DFT results

| crystal | symmetry | functional | result | experimental value |
|---|---|---|---|---|
| Ba₂Zn₂OSe₂F₂ | I4/mmm, tetragonal | HSE06+BSE | binding energy of the first direct exciton 0.463 eV | - |
| N | Immm, orthorhombic | HSE06+BSE | binding energy of the first direct exciton 6.065 eV; first bright exciton energy EX 7.533 eV; refractive index at λ = 589 nm from the Bethe–Salpeter equation 1.431 | N2 (solid): refractive index 1.22 (4 K) |